DFT (LDA) run on TiVS4 (space group P2/m) (remark: doubtful: it includes the strain energy of another functional's geometry) finished: formation energy per atom = -1.24 eV per atom
DFT (PBEsol) run on TiMoCo2Si2 (space group Pmc2_1) finished: formation energy per atom = -0.76 eV per atom
PET-MAD-S 1.6 (machine-learned potential) run on GaInS3 (space group R-3) finished: formation energy per atom = -0.70 eV per atom
DFT (PBE) run on HfZrTi2N4 (space group I4/mmm) (remark: doubtful: it includes the strain energy of another functional's geometry) finished: formation energy per atom = -1.88 eV per atom
PBEsol+D3(BJ) run on β-NaFeO2-type lithium indium selenide (remark: doubtful: it includes the strain energy of another functional's geometry) finished: formation energy per atom = -0.79 eV per atom
MACE-MPA-0 (machine-learned potential) run on TiGe2SiO8 (space group Pmmn) finished: formation energy per atom = -2.36 eV per atom
DFT (LDA) run on C54 titanium disilicide finished: formation energy per atom = -0.62 eV per atom [expt.: formation enthalpy = -42.9 kcal/mol (orthorhombic)]
DFT (PBEsol) run on vacancy-ordered layered perovskite cesium bismuth bromide finished: formation energy per atom = -1.39 eV per atom
SevenNet-l3i5 (machine-learned potential) run on Ba2SrPbHf4O12 (space group I4/mmm) finished: formation energy per atom = -3.17 eV per atom
PBE+D3(BJ) run on Sn2GeSe6 (space group P-31m), nanosheet, 1 layer finished: formation energy per atom = -0.19 eV per atom
DFT (LDA) run on YSc3AlN5 (space group Cm) (remark: doubtful: it includes the strain energy of another functional's geometry) finished: formation energy per atom = -2.06 eV per atom
WC run on Ca3Ag3P2As (space group P-62m) finished: formation energy per atom = -0.86 eV per atom
DFT (PBEsol) run on NaLaHfZrO6 (space group Cm) finished: formation energy per atom = -3.26 eV per atom
MACE-MPA-0 (machine-learned potential) run on Al3PN2 (space group Cmc2_1) finished: formation energy per atom = -1.06 eV per atom
DFT (LDA) run on Fe2AsCl (space group P4mm), sheet, 1 layer (remark: doubtful: it includes the strain energy of another functional's geometry) finished: formation energy per atom = -0.04 eV per atom
DFT (LDA) run on HfWN2 (space group P-6) (remark: doubtful: it includes the strain energy of another functional's geometry) finished: formation energy per atom = -1.46 eV per atom